Calculated properties

alpha-gallium(III) nitride, In_Ga-Li_Ga, charge -2, Cs symmetry, atom: the defect's Li, with 4 N as neighbours; DFT (r2SCAN); largest principal self-force constant with all other atoms frozen 6.42 eV/Å²; on-site force constant along the intermediate principal axis (all other atoms fixed) 5.84 eV/Å²; self-force constant along the softest principal axis with the rest of the lattice frozen 5.75 eV/Å²
w-aluminium nitride, V_Al-V_N, spin state with total moment 0 μB for defect charge +2 and 1 μB for defect charge +1; hybrid DFT (HSE06) (remark: the spin is unsure; may be a broken-symmetry spin state; such energies were too low in their lab check); E_em^vert (e⁻ capture, initial q = +2) 3.70 eV; vertical optical transition energy for electron ionization at q = +1 5.05 eV; vertical emission energy for radiative hole capture at charge state +1 0.55 eV; Franck-Condon photoionization energy for hole release from charge +2 1.89 eV
hydroxylated wurtzite ZnO(0001), with 5.6 bridging OH per nm², intact adsorbed ZnEt2, coverage 0.92 per nm²; r2SCAN on r2SCAN+rVV10 geometries (remark: the slab has an unscreened polarization field; at best metastable, as a reacted form is lower; a bond of the surface opens); change in vacuum level on adsorption (after minus before) 0.83 eV
Ge(110), with one H on each top Ge atom, etch step (*Ge)(*GeH)2GeH + HCl(g) → (*GeH)2GeHCl + *GeH (HCl breaking the Ge-Ge back bond), 1.36 nm² cell; r2SCAN+rVV10; change in zero-point energy from the adsorbed reactant to the transition state -0.05 eV; zero-point correction to the barrier measured from the separated reactants -0.03 eV; ZPE correction to the reactant adsorption energy 0.02 eV; zero-point energy difference, product minus isolated reactants 0.05 eV